Calculated properties

Formula  Symmetry  Method  DOS at the Fermi level [per eV per atom]
YCo4Ge6  I-42m  DFT-r2SCAN  0.40